Calculated properties

- Ga3AlP4 (P-43m), silver-on-aluminum substitution (AgAl), ordered phase of the alloy: DFT-HSE06 emission bandwidth at 300 K for electron capture by a center of charge -1 0.24 eV
- monoclinic zirconium dioxide (P2_1/c), gold-on-zirconium substitution (AuZr), charge 0, spin 1/2, about C1 symmetry, nucleus: Zr with 7 O at 2.05 to 2.29 Å, 2.12 Å from the atom with the most spin: PBEsol on HSE06 geometries (remark: this charge is never the stable one) quadrupole interaction constant eQV_zz/h for zirconium-91 -17.1 MHz, atomic spin population (Voronoi partitioning) -0.007 electrons
- rhombohedral perovskite LAO, aluminum vacancy complexed with a hydrogen interstitial defect (V_Al–H_i), charge state -2, C1 symmetry: RPBE at r2SCAN's lattice (remark: the structure changed as it relaxed) length of the defect's H-O bond 0.985 Å, H···O distance from the defect H atom to the nearest acceptor it points toward 2.102 Å
- surface reaction Al(CH3)3(a) → Al(CH3)2(a) + CH3(a) on Al-terminated θ-CuAl2(001) in the presence of preadsorbed I (6.8 atoms nm⁻²), surface cell area 1.46 nm²: r2SCAN+rVV10//rev-vdW-DF2 (remark: the same calculation in rev-vdW-DF2 missed its lab check on clean surfaces' barriers; the surface itself rearranges; the layer rearranges into a higher form than its reference, and a lower one may exist; only an estimate, as no saddle converged) E_a from the adsorbed reactant 0.88 eV, reverse E_a relative to isolated adsorbed products 1.14 eV
- rutile GeO2 (P42/mnm), Y on Ge's site, net spin 1 μB at charge 0 and 0 μB at charge -1: HISS (remark: from an extrapolated curve; such barriers missed their lab check, and real ones can be far lower) electron capture barrier from Marcus theory (initial charge state 0) 1.14 eV, classical hole capture barrier at charge -1 from the configuration coordinate diagram 0.05 eV, Marcus barrier for hole capture in charge state -1 0.05 eV
- reaction Ru(EtCp)2* + H* → Ru(EtCp)* + EtCpH* on Al-terminated RuAl(100) precovered with 13.6 H per nm², 1.61 nm² cell, EtCpH: 1-ethylcyclopentadiene: r2SCAN+rVV10//rev-vdW-DF2 (remark: the same calculation in rev-vdW-DF2 missed its lab check on clean surfaces' barriers; only an estimate, as no saddle converged) activation energy relative to the separately adsorbed reactants 1.65 eV
- amorphous SiO2 with 4.1 OH per nm², C atom (in C2H8NOSi; bonded to 3 H and N; one of 2 alike) of the adsorbed product of the step O-SiH(NMe2)2* + H2O → O-SiH(NMe2)(OH)* + HNMe2 (earlier: SiH(NMe2)3 binds at O-H and loses NMe2 as HNMe2), coverage 0.69 per nm²: HSE06 ΔSCF on r2SCAN+rVV10 geometries (remark: not checked against measurements; one small patch, and a learned potential made the glass; the surface is metastable, as it has a lower form; the product may have lower forms) C 1s core-electron binding energy shift (ΔCEBE) from C attached to 3 H and one N in gaseous (Me2N)3SiH 0.21 eV
- reactant complex (RC) for the ligand-exchange reaction CuI + TiCl4 → CuCl + TiCl3I in the gas phase, singlet state: ωB97M-V//ωB97X-D3(BJ) (remark: not checked against measurements) H − H(separated reactants) at 298 K -74.0 kJ mol⁻¹